Simulation summary

With r²SCAN+U, we obtain for Ca1 Ni3 O14 P4 [P21/c, monoclinic] an isochoric specific heat at 298 K of 0.635 J/(g K).
With r²SCAN+U, we obtain for perovskite NdTiO3 an isochoric specific heat at 298 K of 0.417 J/(g K).
Calculations on MoOF3 [Cm] with r²SCAN+U+rVV10 yield an isochoric specific heat at 298 K of 0.577 J/(g K).
Calculations on Pt2SnO6 [C2/m] with r²SCAN+rVV10 yield an isochoric specific heat at 298 K of 0.263 J/(g K).